GGA-PBEsol gives zinc-blende cadmium(II) telluride in F-43m ((001)-plane biaxial strain: +1.2%) a bulk modulus of 40 GPa. When unstrained CdTe (F-43m) is measured, the bulk modulus is 42.1 GPa.
PET-OMat-S (machine-learned potential) predicts that Ta2MoCN2 in Amm2 has a bulk modulus of 304 GPa.